tetragonal ordered AlP0.5Sb0.5 (P-4m2, #115) / DFT-PBE / lattice constant a: 4.140 Å / cell parameter along the c axis: 5.877 Å